Calculated properties

bare α-Al2O3(0001), reaction Ta(NtBu)(NEt2)3 → Ta(NtBu)(NEt2)2* + NEt2* (dissociative adsorption), 1.37 nm² cell by r²SCAN+rVV10 -> saddle-point distance R(Ta···O) of the bond formed in the reaction 2.12 Å, saddle-point distance R(N···Al) of the bond formed in the reaction 1.83 Å, TS bond length of the scissile Ta-N bond 3.04 Å